Simulation summary

With rev-vdW-DF2, we obtain for a sheet of Tl2O (R-3m) (1 layer) a mh* (harmonic average over directions) of 0.231 m_0.
Calculations on perovskite cesium calcium hydride (Pm-3m) with DFT-r2SCAN yield a mh* (harmonic average over directions) of 0.934 m_0, a Voigt–Reuss–Hill shear modulus of 20.78 GPa, a Young's modulus (Voigt–Reuss–Hill average) of 48.82 GPa, a C11 of 52.33 GPa, a C12 of 11.33 GPa and a C44 of 20.97 GPa.
With mBJ, we obtain for CuF6NaTi (P312) (remark: doubtful) a mh* (harmonic average over directions) of 7.345 m_0.
With r2SCAN+D3(BJ), we obtain for SSeSn (Pc) a mh* (harmonic average over directions) of 0.549 m_0.
Calculations on Cd4HgS4Se (Cm) with r2SCAN+rVV10 yield a mh* (harmonic average over directions) of 0.280 m_0.
With optPBE-vdW, we obtain for NiS6Sr4 (R-3c) a mh* (harmonic average over directions) of 0.727 m_0.
With MGGAC, we obtain for Os2P12Ru (P-1) (remark: doubtful) a mh* (harmonic average over directions) of 0.692 m_0.
With r2SCAN+D4, we obtain for Ag2MgSSiTe3 (Cm) a mh* (harmonic average over directions) of 0.558 m_0.